cubic Laves phase ScIr₂ | DFT (LDA) | D(E) averaged from about 0.4 eV below to about 0.4 eV above E_F: 0.805 states/eV per atom
Ba₂YTaO₆ in I4/m, (100) facet, d_slab = 5.9 Å | DFT-PBEsol | surface energy: 1.01 J m⁻²
cubic BaSnO₃ in Pm-3m, lithium replacing tin, 1/8 substitution | GAM (remark: doubtful: it includes the strain energy of another functional's geometry) | substitution energy E_sub: 4.33 eV
Ti₆WIr₅ in Cmmm | PET-OMat-S (machine-learned potential) | enthalpy of formation: -0.77 eV per atom